First-principles data

crystal & symmetry & system & method & result & observed \\
\hline
triclinic copper silicofluoride (CuSiF$_{6}$) & P$\bar{1}$ & - & SevenNet-l3i5 (machine-learned potential) & lowest ω$_{opt}$(Γ) (< 0 if imaginary) 109.7 cm⁻¹ & - \\
tetragonal zinc orthosilicate (Zn$_{2}$SiO$_{4}$) & I$\bar{4}$2d & - & DFT-r2SCAN & calculated bandgap energy 3.38 eV & Zn2SiO4 (willemite, R-3): band gap 5.4 eV \\
Na3ReH6 & Fm-3m & - & SCAN & electronic density of states near the Fermi level (within about 0.2 eV) 0.406 states/eV per atom; degree of spin polarisation around E$_{F}$ -100 %; maximum local spin moment 1.874 Bohr magnetons & - \\
rhombohedral Ba$_{6}$Ni$_{5}$O$_{15}$ & R32 & external pressure of 6 GPa & DFT-PBEsol & V/N 12.9 Å^3/atom & - \\